DFT results

At the LDA level, ZrRuAl (No. 157) shows a density of states N(E) averaged over approximately E_F ± 0.4 eV of 0.695 states/eV per atom.
According to HSE, W3Rh5 (No. 38) has a density of states N(E) averaged over approximately E_F ± 0.4 eV of 0.578 states/eV per atom.
At the N12 level, Cl on the Se site (Cl_Se) (next to 1 Hf and 2 Ti) in a sheet of HfTi2VSe8 (1 of 16 replaced) shows a density of states N(E) averaged over approximately E_F ± 0.4 eV of 0.438 states/eV per atom, a spin polarization near E_F of 54.88 %, a cell spin magnetic moment of 3.184 μB and a highest spin moment of any atom of 1.309 μB.
According to LDA, Ta on the W site (Ta_W) in C14 Be2W (1 of 12 replaced) has a density of states N(E) averaged over approximately E_F ± 0.4 eV of 0.269 states/eV per atom.
At the r²SCAN level, a neutral S vacancy (V_S) (next to 6 Y) in MgY2S3 (No. 164) (24-atom host supercell) shows a density of states N(E) averaged over approximately E_F ± 0.4 eV of 0.331 states/eV per atom.
According to r²SCAN, a neutral B vacancy in Zr3InB (Pm-3m) (35-atom cell) has a density of states N(E) averaged over approximately E_F ± 0.4 eV of 0.664 states/eV per atom.
At the r²SCAN+D3(BJ) level, ZrPt2Se6 (No. 164) shows a density of states N(E) averaged over approximately E_F ± 0.4 eV of 0.127 states/eV per atom.
At the r²SCAN+D3(BJ) level, Nb on the Ta site (Nb_Ta) in TaSn3SSe7 (No. 156) (1 of 4 replaced) shows a density of states N(E) averaged over approximately E_F ± 0.4 eV of 0.198 states/eV per atom.
According to HSEsol, Ti4SiBi2 (I4/mcm) has a density of states N(E) averaged over approximately E_F ± 0.4 eV of 0.714 states/eV per atom.
According to r²SCAN, a neutral Pd vacancy (V_Pd) (site 1 of 4) in LaY2Pd9 (No. 123) (24-atom host supercell) has a density of states N(E) averaged over approximately E_F ± 0.4 eV of 0.344 states/eV per atom.
At the r²SCAN+SOC level, a neutral Ti vacancy (V_Ti) in TiNb2Ga4 (No. 139) (28-atom host supercell) shows a density of states N(E) averaged over approximately E_F ± 0.4 eV of 0.430 states/eV per atom.
At the GGA-PBEsol level, a neutral Ni vacancy (V_Ni) (12-fold site) in Ni6BSi2 (No. 157) (27-atom host supercell) shows a density of states N(E) averaged over approximately E_F ± 0.4 eV of 0.485 states/eV per atom.
At the HISS level, Se on the B site (Se_B) (9-fold site) in Nb3B4 (No. 12) (1 of 20 replaced) shows a density of states N(E) averaged over approximately E_F ± 0.4 eV of 0.267 states/eV per atom.
At the r²SCAN level, a neutral Mo-on-Se antisite defect (Mo_Se) (site 4 of 6) in NbMo3Se6Te2 (No. 156) (36-atom host supercell) (remark: doubtful: the cells may differ in a second way, such as a distortion that only some of them made, so their differences needn't come from the stated change) shows a density of states N(E) averaged over approximately E_F ± 0.4 eV of 0.189 states/eV per atom.
At the r²SCAN level, a neutral Ge vacancy (V_Ge) (site 1 of 4) in GeSiC (No. 1) (48-atom host supercell) shows a density of states N(E) averaged over approximately E_F ± 0.4 eV of 0.117 states/eV per atom.
According to GGA-PBEsol, Zn2Ga3Al6 (R-3m) has a density of states N(E) averaged over approximately E_F ± 0.4 eV of 0.340 states/eV per atom.